{"formula": "amorphous SiO2 with 4.1 OH per nm²", "case": "reaction O-H* + HfCl4 → O-HfCl3* + HCl at a full inhibitor layer of trimethoxy(propyl)silane (bound by Si(nPr)(OMe)3 + H* → SiC5H13O2* + CH4O; 2.8 per nm²), 1.45 nm² cell, gas at 10 Pa", "xc": "transition-state theory on r2SCAN+rVV10", "remark": "not checked against measurements; an unconfirmed saddle; one patch of a glass that a learned potential made; the separated products may be too high; the slab has a lower form; with estimated vibrations", "log10 of the site-normalized net reaction rate in s⁻¹ at 150 °C, with competing channels neglected": -2.9, "log10 of the site-normalized net reaction rate in s⁻¹ at 250 °C, with competing channels neglected": -2.4, "log10 of the site-normalized net reaction rate in s⁻¹ at 350 °C, with competing channels neglected": -2.3}
{"formula": "reaction MoH2Cp2* + O* → MoH2(cyclo[CCHCHCHCH])(Cp)* + OH* on Mo(110)", "xc": "optB88-vdW//rev-vdW-DF2", "remark": "the same calculation in rev-vdW-DF2 missed its lab check; a lower minimum lies just before the saddle; the top lies below the separated reactants or products", "Ea relative to separately adsorbed reactants [eV]": -0.03}
{"formula": "tetragonal ZrO2 in P42/nmc with Al at 6.25% and Gd at 6.25% of the cation sites and O vacancies at 3.12% of the O sites for charge neutrality", "case": "fully relaxed Zr28Al2Gd2O62 supercell, one special quasi-random structure", "xc": "r2SCAN+rVV10", "theoretical density [g/cm^3]": 6.080, "effective frequency of the polar lattice vibrations [cm⁻¹]": 253}
{"formula": "monoclinic HfO2", "case": "gold substituting for hafnium, charge +2, spin 1/2, about C1 symmetry, nucleus: Hf with 7 O at 2.02 to 2.24 Å, 2.15 Å from the atom with the most spin", "xc": "HSE06 hybrid DFT", "Voronoi spin population of the atom [electrons]": -0.011, "integrated p spin density inside the atomic PAW sphere [electrons]": -0.001, "integrated d spin density inside the atomic PAW sphere [electrons]": -0.011}
{"formula": "InPd2Lu2", "sg": "No. 127", "case": "relaxed using the r2SCAN functional", "xc": "HSE06 + Boltzmann transport with a constant mean free path", "remark": "the same calculation in r2SCAN missed its lab check", "295 K Hall concentration (unsigned, from the mean Hall coefficient) [×10²² cm⁻³]": 1.31, "Hall mobility μH at 295 K per nanometer of mean free path [cm²/Vs]": 2.02}
{"formula": "cubic diamond (C)", "case": "gold substitutional, most stable geometry for each charge state", "xc": "HSE06 hybrid DFT", "remark": "the spin is unsure", "(+/0) charge transition level above the VBM [eV]": 1.70, "pressure coefficient of ε(+1/0) − EV [meV/GPa]": 3, "pressure dependence of the (+1/0) level depth below EC, d(EC − ET)/dP [meV/GPa]": 2}
{"formula": "amorphous ternary oxide containing indium and zinc in a mole ratio of 1 to 3", "case": "Zn atom (bonded to 5 O at 1.94 to 2.15 Å), non-defective cell, melt-quench realization 2", "xc": "r2SCAN meta-GGA", "remark": "such values missed their lab check; a learned potential made the glass", "zinc-67 quadrupolar coupling C_Q [MHz]": -14.3, "EFG asymmetry parameter η": 0.71}
{"formula": "TiO2:Hf (rutile, 3 Hf_Ti in 8 f.u.)", "case": "one quasi-random cell, stress-free, space group Imm2", "xc": "HSE06 on r2SCAN+rVV10 geometries", "remark": "not checked against measurements", "calculated band gap [eV]": 3.9}
{"formula": "C54 TiSi2 with Mn substituted on Si sites at the (011) twin boundary", "case": "A = 1.13 nm² per solute, unit cell set with c > b > a", "xc": "RPBE", "remark": "not checked against measurements; the fracture surfaces are metastable", "Rice-Wang ΔW_sep per solute, most favorable free-surface site on either side of the fracture (< 0 embrittling) [eV]": -0.70}
{"formula": "gas-phase reaction Sr(C5Me5)2 + H2O → Sr(C5Me5)(OH) + C5Me5H", "xc": "PBE0-D3(BJ)", "remark": "not checked against measurements; the saddle lies below the separated products; the reactants first form a complex; the barrier from the reactants' complex may be much higher", "one-step enthalpic barrier at 298 K, measured from the isolated reactants [kJ mol⁻¹]": -10.4, "single-step activation entropy from isolated reactants at T = 298 K, p = 1 bar [J/(mol K)]": -153}
{"formula": "the reaction Al(N(CH3)2)2I* → Al(N(CH3)2)I* + N(CH3)2* on Al-terminated γ-TiAl(110)", "xc": "harmonic transition-state theory on r2SCAN+rVV10//rev-vdW-DF2", "remark": "the same calculation in rev-vdW-DF2 missed its lab check on barriers; the slab's lower magnetic state isn't used", "log10 of the forward rate constant in s⁻¹ at 200 °C": 4.5, "log10 of the forward rate constant in s⁻¹ at 300 °C": 6.1, "log10 of the forward rate constant in s⁻¹ at 400 °C": 7.1, "common logarithm of the rate constant of the back reaction in s⁻¹ per site, at 300 °C and unit coverages": 5.8, "log10 of the reactive uptake coefficient per gas-surface collision at T = 300 °C": 0.0}
{"formula": "BF3 on an a-Al2O3 slab with a surface density of 7.2 F per nm²", "case": "0.90 intact molecules per nm²", "xc": "r2SCAN+rVV10", "remark": "one small patch, and a learned potential made the glass; the surface is metastable, as it has a lower form; a bond of the surface opens", "d_min(F_ads-Al_surf) [Å]": 1.80, "d_min(B_ads-O_surf) [Å]": 1.43, "largest Δr(B–F) upon adsorption [Å]": 0.226}
{"formula": "interstitial H in a stack of monoclinic HfO2(010) between Mo(110) electrodes with 5.6 more O per nm²", "case": "3.3 Å inside the electrode from interface 1, 9.4×10¹³ per cm²", "xc": "r2SCAN meta-GGA", "remark": "one site in one model; not checked against measurements", "formation energy with EF at the electrode Fermi level, relative to H2 molecules [eV]": 0.41}
{"formula": "rutile GeO2", "sg": "No. 136", "case": "hafnium substituting for germanium, using elemental reference phases for the atomic chemical potentials", "xc": "rev-vdW-DF2 with HSE06 band edges", "remark": "not checked against measurements", "defect formation energy with EF halfway between the VBM and CBM [eV]": -4.11, "ground-state defect charge for EF − EV = Eg/2 [e]": 0.00}
{"formula": "cubic Y2O3", "sg": "No. 206", "case": "nitrogen substituting for oxygen, charge +3, spin 1, about C1 symmetry, nucleus: O with 4 Y at 2.28 to 2.31 Å, 2.88 Å from the atom with the most spin", "xc": "PBEsol on HSE06 geometries", "remark": "this charge is never the stable one", "¹⁷O A_iso [MHz]": -2.03, "¹⁷O axial hyperfine parameter b with A∥ = a + 2b [MHz]": -3.74, "oxygen-17 quadrupole coupling constant (QCC) [MHz]": 1.13, "Voronoi spin population of the atom [electrons]": 0.045}
{"formula": "In-Ga-Zn oxide (amorphous, 2:2:1 metal atomic ratio)", "case": "O atom (bonded to 3 Ga; 2.74 Å from the defect) at interstitial H (charge +1; as a hydroxyl; nearest metals Ga at 2.5 Å, In at 2.7 Å, Ga at 2.8 Å, Zn at 2.8 Å and In at 2.9 Å)", "xc": "LAK on r2SCAN geometries", "remark": "such values missed their lab check; a learned potential made the glass", "¹⁷O quadrupolar coupling constant C_Q [MHz]": -2.66}
{"formula": "hexagonal La2O3", "sg": "P-3m1", "case": "Rh on La's site", "xc": "r2SCAN meta-GGA", "minimum Rh–O interatomic distance in charge state +5 [Å]": 1.94, "magnitude of the Rh displacement from its lattice site for defect charge +5 [Å]": 0.50, "minimum Rh–O interatomic distance in charge state +3 [Å]": 1.96, "magnitude of the Rh displacement from its lattice site for defect charge +3 [Å]": 0.26, "minimum Rh–O interatomic distance in charge state +2 [Å]": 2.01, "magnitude of the Rh displacement from its lattice site for defect charge +2 [Å]": 0.27}
{"formula": "Tl3Lu5", "sg": "No. 193", "case": "relaxed using the r2SCAN functional", "xc": "r2SCAN with spin–orbit coupling", "average Fermi velocity [×10⁵ m/s]": 1.91}
{"formula": "gas-phase dissociative ionization e⁻ + Fe(C4H6)(CO)3 → Fe(CO)3 + 1,3-C4H6⁺ + 2 e⁻", "case": "ligand: butadiene", "xc": "B2GP-PLYP-D3(BJ)//ωB97X-D3(BJ)", "remark": "not checked against measurements; the double hybrid and the other functionals disagree; spin-contaminated", "thermochemical threshold at 0 K [eV]": 12.39}
{"formula": "neutral Sc atom interacting with a neutral Ga atom in vacuum", "case": "state: lowest found, energy reference: free atoms", "xc": "scalar-relativistic ωB97M-V", "remark": "not checked against measurements", "pair potential V(r) at r = 1.1 Å [eV]": 64.10, "pair potential V(r) at r = 1.2 Å [eV]": 41.93, "pair potential V(r) at r = 1.3 Å [eV]": 27.66, "pair potential V(r) at r = 1.4 Å [eV]": 18.45, "pair potential V(r) at r = 1.5 Å [eV]": 12.43, "pair potential V(r) at r = 1.6 Å [eV]": 8.454}
{"formula": "untwisted (0°) GaS bilayer with AbbA BccB interlayer registry", "case": "planes listed from the bottom, A/B/C for anions, doped via symmetric top and back gates, Fermi-Dirac smearing of 300 K, atomic coordinates frozen", "xc": "r2SCAN+rVV10", "remark": "not checked against measurements", "proportion of carriers residing in layer 1 from the bottom for a total sheet hole density of 3×10¹³ cm⁻²": 0.50, "proportion of carriers residing in layer 2 from the bottom for a total sheet hole density of 3×10¹³ cm⁻²": 0.50, "proportion of carriers residing in layer 1 from the bottom for a total sheet hole density of 1×10¹³ cm⁻²": 0.49, "proportion of carriers residing in layer 2 from the bottom for a total sheet hole density of 1×10¹³ cm⁻²": 0.51, "proportion of carriers residing in layer 1 from the bottom for a total sheet hole density of 0.3×10¹³ cm⁻²": 0.49, "proportion of carriers residing in layer 2 from the bottom for a total sheet hole density of 0.3×10¹³ cm⁻²": 0.51}
{"formula": "gaseous Ni(CO)2(N2)⁻", "case": "doublet, anion of: dicarbonyl(dinitrogen)nickel", "xc": "ωB97X-D3(BJ)", "zero-point energy [eV]": 0.625, "lowest harmonic vibrational wavenumber [cm⁻¹]": 66, "max. harmonic vib. freq. [cm⁻¹]": 2164}
{"formula": "Rh(acac)(CO) adsorbed on Al/Rh-terminated RhAl(110)", "case": "acac: acetylacetonate", "xc": "RPBE//rev-vdW-DF2", "remark": "the same calculation in rev-vdW-DF2 missed its lab check", "formation energy ΔEf with respect to solid rhodium and gaseous CH4, H2O and H2 [eV]": 7.84}
{"formula": "Ru", "sg": "No. 194", "case": "large island of monatomic height on the (0001) surface, unreconstructed, Wulff shape at 0 K from the close-packed steps (A and B in turn) and the open step along [1-100]", "xc": "r2SCAN+rVV10 on rescaled PBEsol geometries", "remark": "this method missed its lab check; not converged with the slab's thickness or the k-mesh; run without spin, though a magnetic state lies lower", "island shape anisotropy (largest width over smallest width)": 1.13, "share of the island's perimeter (taken by the close-packed steps (A and B in turn)) [%]": 93, "relative contribution of open step edges parallel to [1-100] to the island's boundary length [%]": 7}